DFT results

BLYP run on TaIr2 in Cmmm, (010) surface, 18.0 Å film finished: calculated band gap = 0.00 eV
LDA (VWN) run on rhombohedral NdOF in R-3m, (0001) surface, 6.5 Å film (remark: doubtful: it includes the strain energy of another functional's geometry) finished: surface energy = 1.22 J/m2
r2SCAN+SOC run on AlS2Sn (100) in I4/mcm, thickness t = 11.7 Å (remark: doubtful) finished: electronic density of states near the Fermi level (within about 0.2 eV) = 0.216 states/eV per atom
rev-vdW-DF2 run on PtS10Sn4 in C2/m, 2D sheet, 2 layers thick (remark: doubtful) finished: electron effective mass = 0.52 mₑ
vdW-DF-cx run on Fe3Pd3Pt2 in P-4m2, Zn atom occupying a Pt lattice site (Zn_Pt) (next to 4 Fe and 8 Pd), x_Zn = 12.5% finished: electronic density of states near the Fermi level (within about 0.4 eV) = 0.883 states/eV per atom, spin polarization near the Fermi level = -50.20 %, total magnetization of the cell = 41.51 Bohr magnetons, largest on-site spin moment = 2.973 Bohr magnetons
PET-OMat-S (machine-learned potential) run on Co4CrFe3 in Fmm2 finished: S-wave velocity of the polycrystalline material = 3.546 km/s, θ_D from elastic constants = 524.2 K
HSE06+D3(BJ) run on In4SSe2Te in Pm (remark: doubtful: it includes the strain energy of another functional's geometry) finished: E_form = -0.54 eV per atom
OFR2 run on AlSr in P63/mmc finished: calculated band gap = 0.00 eV
rVV10 run on AsGeSe in C2/m, 2D sheet, 3 layers thick finished: electron affinity χ = 4.69 eV
DFT-LDA run on C3OZr4 in Cmmm, neutral H interstitial defect (H_i), 32-atom cell, chemical potentials of the pure elements (remark: doubtful: it includes the strain energy of another functional's geometry) finished: formation energy = 0.72 eV
PET-MAD-S 1.6 (machine-learned potential) run on IrRuY4 in C2/c, Pd atom occupying an Ir lattice site (Pd_Ir), 1 in every 4 substituted finished: substitution energy = 0.30 eV
GGA-PBEsol run on PdPt2Sb2 in R-3m, Si substituting for Sb, 1 in 14 finished: substitution energy = -0.33 eV